DFT results

Within LDA, Ti substituting for Sb (5-fold site) in MnSb2Se4 (C2/m) (25% Ti) (remark: doubtful: the moment doesn't fit the electron count, so bands are partly filled on this k-mesh) is found to have a total spin magnetic moment of the cell of 8.881 Bohr magnetons and a largest atomic spin magnetic moment of 4.504 Bohr magnetons.
Within PBEsol+D3(BJ), Cu incorporated on the Mg sublattice (site 2 of 2) in Mg2GeSiO6 (No. 146) (1 out of 8) is found to have a total spin magnetic moment of the cell of 1 Bohr magnetons and a largest atomic spin magnetic moment of 0.631 Bohr magnetons.
Sn incorporated on the Al sublattice (site 2 of 2) in GaAl2N3 (No. 156) (1 out of 8) was studied in PBE+D3(BJ) (remark: doubtful), where its total spin magnetic moment of the cell equals 0.000 Bohr magnetons and its largest atomic spin magnetic moment equals 0.000 Bohr magnetons.
A neutral S-on-Ga antisite in a sheet of gallium monosulfide (cell size N_atoms = 36) was studied in PBE, where its total spin magnetic moment of the cell equals 1 Bohr magnetons and its largest atomic spin magnetic moment equals 0.274 Bohr magnetons.
Within HSE06, Sb incorporated on the Mo sublattice in WMoSe3Te (No. 156) (1 out of 4) (remark: doubtful: the moment doesn't fit the electron count, so bands are partly filled on this k-mesh) is found to have a total spin magnetic moment of the cell of 0.514 Bohr magnetons and a largest atomic spin magnetic moment of 0.134 Bohr magnetons.
Within WC, a neutral vacancy on the N sublattice (site 3 of 6) in InAl2N3 (No. 8) (cell size N_atoms = 36) (remark: doubtful: the moment doesn't fit the electron count, so bands are partly filled on this k-mesh) is found to have a total spin magnetic moment of the cell of 0.630 Bohr magnetons and a largest atomic spin magnetic moment of 0.023 Bohr magnetons.
Within MS2, a neutral Si vacancy (site 7 of 7) in Ge2Si7C3 (Cm) (36-atom cell) (remark: doubtful: the moment doesn't fit the electron count, so bands are partly filled on this k-mesh) is found to have a total spin magnetic moment of the cell of 0.801 Bohr magnetons and a largest atomic spin magnetic moment of 0.175 Bohr magnetons.
Within PBEsol, Ge substituting for Al in a sheet of AlCl3 (25% Ge) is found to have a total spin magnetic moment of the cell of 1 Bohr magnetons and a largest atomic spin magnetic moment of 0.263 Bohr magnetons.